Computed values

## V4WSn (Cmmm)
r2SCAN meta-GGA results
mean distance from W to its 8 nearest neighbours: 2.688 Å

## Ta3WCo6 (P1)
r2SCAN meta-GGA results
mean distance from W to its 8 nearest neighbours: 2.586 Å

## W6Mo2Nb2Ta (Cm)
r2SCAN meta-GGA results
mean distance from W to its 8 nearest neighbours: 2.764 Å
mean distance from Mo to its 8 nearest neighbours: 2.760 Å

## W2MoNb (Imm2)
r2SCAN meta-GGA results
mean distance from W to its 8 nearest neighbours: 2.763 Å